DFT results

crystal & symmetry & case & method & result & observed \\
\hline
ordered In$_{0.5}$Al$_{0.5}$Sb & P3m1, #156 & - & GGA-PBEsol & volume 31.8 Å³ per atom & - \\
ZnSe & - & - & GGA-PBEsol & energy of formation -0.66 eV per atom & formation enthalpy -159.1 kJ/mol (298 K) \\
AlN & - & +1% biaxial strain in the (0001) plane, other dimensions held & PET-MAD-S 1.6 (machine-learned potential) & energy relative to the unstrained cell 3.139 meV/atom; mean in-plane stress, positive in tension 4.725 GPa & - \\
CaCu$_{5}$ & P6/mmm, #191 & - & GGA-PBEsol & bulk modulus 105 GPa & - \\